Within HSE06 + Boltzmann transport with a constant mean free path, hexagonal Ni2HfSb (space group P6_3/mmc) (r2SCAN structure) (remark: not checked against measurements) is found to have a transverse orbital magnetoresistance ratio averaged over three axes for field times mean free path of 100 T nm of 1.2 %, a transverse orbital magnetoresistance ratio averaged over three axes for field times mean free path of 1000 T nm of 28 %, an orbital Δρ/ρ (B ∥ I, three-axis average, Bℓ = 100 T nm) of 0.38 % and an orbital Δρ/ρ (B ∥ I, three-axis average, Bℓ = 1000 T nm) of 8.7 %.

One impact of a neutral 15 eV He atom on uncovered W(100) substrate (incident along the normal, on a line that passes 1.16 Å from W at the top and 1.63 Å from W at the top, slab at 0 K, depths below the host's highest atom, negative above it) was studied in r2SCAN molecular dynamics (remark: one trajectory, not a mean), where its kinetic energy of the projectile at t = 58.7 fs equals 9.57 eV.

Al(CH3CH(CH2)CH3)F2 adsorbed on Al/Ir-terminated IrAl(110) was studied in RPBE//rev-vdW-DF2 (remark: the same calculation in rev-vdW-DF2 missed its lab check), where its Ead (negative = bound) equals -1.18 eV and its formation energy taking Al(s), CH4(g), HF(g) and H2(g) as the reference states equals -0.58 eV.

polar orthorhombic (Pca21) ZrO2 ((101) film at -2% biaxial strain, single domain, axis 1 the long one and 3 along the polarization as counted from fluorite) was studied in r2SCAN (remark: not checked against measurements), where its piezoelectric coefficient e33 equals -1.81 C/m2, its piezoelectric coefficient e31 equals -1.74 C/m2, its piezoelectric coefficient e32 equals -2.35 C/m2, its piezoelectric coefficient e15 equals -0.29 C/m2 and its piezoelectric coefficient e24 equals 0.71 C/m2.

tricarbonyl(1,3-cyclohexadiene)ruthenium adsorbed on dried amorphous SiO2, with strained, exposed Si and 1.4 free OH per nm² (coverage 0.69 per nm², intact) was studied in rev-vdW-DF2//r2SCAN+rVV10 (remark: the same calculation in r2SCAN+rVV10 missed its lab check; one small patch, and a learned potential made the glass; the surface is metastable, as it has a lower form), where its energy of adsorption, negative when adsorption is favorable equals -0.68 eV.

Within DD-PBE0, 3:1:1 amorphous In-Ga-Zn oxide (In:Ga:Zn atomic ratio) (remark: a learned potential made the glass) is found to have a high-frequency relative permittivity (ε∞) of 3.85.

Within rev-vdW-DF2, the reaction Ti(N(CH3)2)2Cl2* → Ti(N(CH3)2)2Cl* + Cl* on Si-terminated C54-TiSi2(111) (remark: this method puts whole depositions too far uphill) is found to have a reaction energy E_rxn, non-interacting separate adsorbates of 0.47 eV.

one Ca atom on free-standing graphene with a trivacancy was studied in HSE06+rVV10 on r2SCAN+rVV10 geometries (remark: the same calculation in r2SCAN+rVV10 missed its lab check), where its binding energy at the global-minimum site with respect to the free atom, positive if bound equals 4.62 eV, its energy at the penetration transition state, referenced to the free atom equals -2.57 eV, its energy of the most strongly bound site measured from the adatom state on the pristine sheet equals -3.72 eV and its transition-state energy for passing through the sheet, relative to an adatom on the pristine sheet equals -1.67 eV.

Within r2SCAN, one impact of a neutral 25 eV H atom on p(2×2) asymmetric-dimer model of clean Si(100) (incident along the normal, aimed at a point 0.1 Å from the highest Si atom, on a line that passes 0.10 Å from Si at the top and 1.82 Å from Si 1.4 Å below the top, slab at 0 K, at the moment of the greatest force on the projectile) (remark: not checked against measurements; the pseudopotentials make the closest collision's repulsion too low; one trajectory, not a mean) is found to have a potential energy referenced to the undisturbed surface and a distant projectile of 23.76 eV.

the gas-phase reaction SiH3Cl → SiH3 + Cl was studied in r2SCAN-D4//PBE0-D3(BJ), where its BDE at 298 K equals 442.6 kJ mol⁻¹.

Ti on the Hf site in zircon-type HfSiO4 (in its lowest form at each charge) was studied in HSE06 (remark: not checked against measurements), where its relaxation volume in charge state -1 with the Fermi level at the valence band maximum equals -0.6 Å3 and its relaxation volume of the defect with charge -1, electron chemical potential at the CBM equals -4.6 Å3.

the reaction MoH2(EtCp)2(g) + 9 CH3OH(g) → Mo(s) + 9 CO(g) + 14 CH4(g) was studied in rev-vdW-DF2 (remark: this method missed its lab check, putting depositions too far uphill), where its ΔE_rxn (electronic) equals 0.23 eV, its reaction free energy at 200 °C with each gas at 1 bar equals -9.75 eV, its reaction free energy at 300 °C with each gas at 1 bar equals -11.56 eV and its reaction free energy at 400 °C with each gas at 1 bar equals -13.35 eV.

An In atom (with a share of the trapped electrons; neighbours O at 2.09, 2.13, 2.22 and 2.39 Å; nearest metal Zn at 2.88 Å; 4.98 Å from the defect) at interstitial H (charge -1; as a hydroxyl; nearest metals Zn at 2.2 Å, Zn at 2.4 Å, In at 2.6 Å, In at 2.6 Å and In at 2.7 Å) in amorphous indium zinc oxide with an atomic In:Zn ratio of 1:1 was studied in r2SCAN (remark: such values missed their lab check, which had only other elements; a learned potential made the glass; metals trap two of the electrons, and in HSE06 such forms are almost never as stable as charge +1; includes a lasting rearrangement of the glass), where its QCC C_Q for In-115 equals -255 MHz and its η (EFG) equals 0.21.

Within LDA, perovskite-phase SrTiO3 with Hf occupying 7 of the Ti sites in 8 formula units (one quasi-random cell, stress-free, space group P-1, pseudocubic axes a ≤ b ≤ c, single domain at 0 K and fixed strain) (remark: the same calculation in r2SCAN+rVV10 missed its lab check; omits the quantum motion that keeps real SrTiO3 non-polar) is found to have an average total (electronic + ionic) dielectric constant of 41.8, a static εr (E ∥ a) of 42.6, a static permittivity in the b direction of 43.3 and a static permittivity parallel to the c axis of 39.5.

Migration of the N interstitial in tetragonal TiAl3 (space group I4/mmm) (in the fastest direction, within the (001) plane) was studied in RPBE + harmonic transition-state theory on rescaled r2SCAN geometries and vibrations (remark: not checked against measurements), where its log10 diffusivity (m²/s, T = 100 °C) equals -23.4, its log10 diffusivity (m²/s, T = 400 °C) equals -15.8, its log10 diffusivity (m²/s, T = 800 °C) equals -12.2, its effective activation energy of diffusivity, −kB d(ln D)/d(1/T), at 400 °C equals 1.27 eV and its log10 D0 (D0 in m²/s, T = 400 °C) equals -6.2.

A Ga atom (bonded to 4 O; 3.41 Å from the defect) at an O vacancy holding one H (charge -1; as H on metal; the missing O was bonded to 4 Zn; nearest metals Zn at 1.9 Å, Zn at 2.1 Å, Zn at 2.1 Å, Zn at 2.8 Å and Zn at 3.0 Å) in amorphous oxide with a metal composition of In:Ga:Zn = 1:1:4 was studied in r2SCAN (remark: not checked against measurements; a learned potential made the glass; it may ionize in a larger cell; metals trap two of the electrons, and in HSE06 such forms are almost never as stable as charge +1; without the cell's charged background, about 0.2 eV higher per unit of positive charge; with the core hole its sign may differ), where its Ga 1s XPS binding energy shift (initial-state approximation) referenced to the mean of all Ga sites in the defect-free film equals -0.08 eV and its initial-state Ga 1s core-level binding energy shift relative to the same atom in the defect-free structure equals 0.08 eV.

Within r2SCAN, a Ga atom (bonded to 4 O; 3.61 Å from the defect) at an O vacancy holding two H (charge 0; as two H on metals; the missing O was bonded to 1 In and 2 Zn; nearest metals Zn at 2.2 Å, In at 2.2 Å, Zn at 2.4 Å, In at 2.9 Å and Zn at 3.2 Å) in amorphous In-Ga-Zn oxide (In:Ga:Zn = 2:1:3) (remark: not checked against measurements; a learned potential made the glass; with the core hole its sign may differ) is found to have a Ga 1s XPS binding energy shift (initial-state approximation) referenced to the mean of all Ga sites in the defect-free film of -0.13 eV and an initial-state Ga 1s core-level binding energy shift relative to the same atom in the defect-free structure of 0.17 eV.

Within HSE06, an O vacancy near the interface of monoclinic ZrO2(001) on amorphous SiO2 (4.9 Å into the amorphous SiO2 from interface 1, at a site bonded to 2 Si) (remark: one site in one model; this method missed its lab check) is found to have a defect level (+2/0) measured from the valence band edge of monoclinic ZrO2 of 1.63 eV, an energy of the monoclinic ZrO2 CBM above the (+2/0) defect transition level of 3.58 eV, a thermodynamic transition level ε(+2/0) relative to the valence band maximum of amorphous SiO2 of 2.18 eV and an energy from the +2/0 transition level up to the amorphous SiO2 CBM of 5.29 eV.

Within r2SCAN+rVV10, one CO2 molecule in porous OSG (SiCOH) with CH3/Si = 2/3 (Si27C18O45H54 cell) (at one cell's bottleneck, centred 2.68 Å from the nearest atom of the undisturbed glass, closest contact C to H 2.72 Å) (remark: the glass is a bond-switching model; a lower path may be missing) is found to have a jump distance of 1.9 Å, a net displacement of the most displaced host atom in the barrier-crossing event of 0.2 Å, an activation energy for that single hop out of the shallower well (coarser computational settings) of 0.00 eV and a single-hop migration barrier from the deeper site (coarser settings) of 0.04 eV.

A Ga atom (bonded to 4 O; 3.60 Å from the defect) at an O vacancy holding one H (charge +1; as H on metal; the missing O was bonded to 1 In, 1 Ga and 2 Zn; nearest metals Ga at 1.9 Å, Zn at 2.0 Å, In at 2.3 Å, Zn at 2.6 Å and Ga at 3.5 Å) in a-InGaZnO4 (low density, 5.53 g/cc) was studied in HSE06 on r2SCAN geometries (remark: such values missed their lab check; a learned potential made the glass), where its ⁷¹Ga quadrupolar coupling constant C_Q equals 15.5 MHz.

Within ωB97M-V//ωB97X-D3(BJ), the gas-phase dissociative electron attachment e⁻ + CH3CO → CH2=C=O⁻ + H (parent molecule: acetyl radical) (remark: not checked against measurements) is found to have a 0 K thermochemical threshold energy of 2.10 eV.

Within PBEsol ΔSCF on HSE06 geometries, an O atom (bonded to 2 Si at 1.65 to 1.66 Å with an angle of 137°; 2.4 Å from the defect's centre; 0.1 Å into the Si from the Si/SiO2 interface at the channel's upper face) at a Si dangling bond (backed by two Si and one O) with added Br (charge 0; 0.2 Å into the Si from the Si/SiO2 interface at the channel's upper face) in a stack of HfO2/SiO2 gate stack on Si(001) (remark: atoms' shifts narrowly missed their lab check; one small model of the interface; includes this model's interface dipole) is found to have an O 1s core-level shift relative to the mean binding energy inside the defect-free amorphous SiO2 on the channel's upper face of -0.84 eV, an initial-state part of the O 1s shift (relative to the mean line inside the amorphous SiO2 on the channel's upper face without the defect) of 0.28 eV and a final-state (screening) part of the O 1s shift (relative to the mean line inside the amorphous SiO2 on the channel's upper face without the defect) of -1.12 eV.

Within r2SCAN+rVV10, La-doped wurtzite AlN (16.7% of cations replaced), dopants in full columns along [0001] (stress-free, Al40La8N48 cell, lowest unconstrained path found for polarization reversal in 48 formula units) (remark: not checked against measurements) is found to have a transition-state energy for polarization switching, relative to the initial polar state of 85.3 meV per formula unit.

An O atom (bonded to 3 Ga; 2.51 Å from the defect) at an O vacancy holding two H (charge 0; as two H on metals; the missing O was bonded to 1 In and 3 Ga; nearest metals Ga at 2.1 Å, Ga at 2.1 Å, In at 2.3 Å, Ga at 2.8 Å and In at 3.5 Å) in amorphous In-Ga oxide (In:Ga = 1:5) was studied in HSE06 on r2SCAN geometries (remark: such values missed their lab check; a learned potential made the glass), where its nuclear quadrupole coupling constant C_Q of ¹⁷O equals 5.10 MHz.

Within HSE06 on r2SCAN geometries, an extra K atom in fluorosilicate glass (SiOF) with 7% F (charge +1, Fermi level at mid-gap, mean over cells' lowest sites) (remark: not checked against measurements; the glass is a bond-switching model) is found to have an E_sol (ref. free K atom) of -3.47 eV.

Within B3LYP-D4/C-PCM with 12 explicit outer waters, the [Ru(C6H4NO2)(H2O)4]2+ cation in aqueous media (octahedral, doublet, ligand bound by 1 carboxyl O and 1 ring N; ligand, in any protonation state: picolinate) is found to have a ⟨r(Ru–O_carboxyl)⟩ of 2.014 Å, a dav(Ru–N_ring) of 2.039 Å, an average ruthenium–water bond length of 2.064 Å, a number of H-bonds donated by the solute to the outer waters of 8 and a number of solute–outer water hydrogen bonds with the solute as acceptor of 3.

Ga diffusion via vacancies in cubic Al3Sc (space group Pm-3m) (on Al's site, paired with a vacancy of Al) was studied in r2SCAN (remark: this method missed its lab check), where its diffusion activation energy at constant vacancy concentration equals 1.03 eV.

The reaction Si-O + HF → Si-F + H-O of one molecule with one Si-O bond in amorphous Al2SiO5 (at one 1.72 Å bond picked for a low transition state, with the attacked Si bonded to 5 O, and the leaving O to 1 Si and 2 Al at angles of 98° and 132° to the bond) was studied in r2SCAN+rVV10 (remark: this method missed its lab check on reaction energies; a learned potential made the glass; the search is unsure in glasses with a metal; the molecule splits at another bond first), where its ΔG_rxn (25 °C, each gas at 1 bar) equals -0.05 eV, its ΔG_rxn (400 °C, each gas at 1 bar) equals 0.54 eV and its ΔG_rxn (900 °C, each gas at 1 bar) equals 1.31 eV.

gaseous GaMe(OMe)2 (name: dimethoxo(methyl)gallium) was studied in ωB97M-V without VV10//ωB97X-D3(BJ) (remark: not checked against measurements), where its α_iso (static, electronic) equals 11.1 Å3.

Within r2SCAN-D4//PBE0-D3(BJ), the gas-phase reaction [MoEt4]2 → 2 MoEt4 (remark: not checked against measurements; a ground state's spin is unsure; the dimer is a loose pair) is found to have a ΔH_diss at 298 K of 16.5 kJ mol⁻¹.

the gas-phase dissociative electron attachment e⁻ + SiMe(NH2)3 → SiMe(NH2)2 + NH2⁻ was studied in ωB97M-V//ωB97X-D3(BJ) (remark: not checked against measurements), where its 0 K thermochemical threshold energy equals 4.17 eV.

Within rev-vdW-DF2//r2SCAN+rVV10, the reaction Ga(CH3)3(g) → Ga(CH3)2* + CH3* (dissociative adsorption; Ga(CH3)2 goes to the N atom and CH3 to the In atom) at two bonded surface atoms (bare In and bare N) on InN(10-10) surface without adsorbates (1.61 nm² cell) (remark: not checked against measurements) is found to have a ΔE_ads before reaction (negative if bound) of -1.52 eV and a reaction energy relative to the separated reactants of -2.26 eV.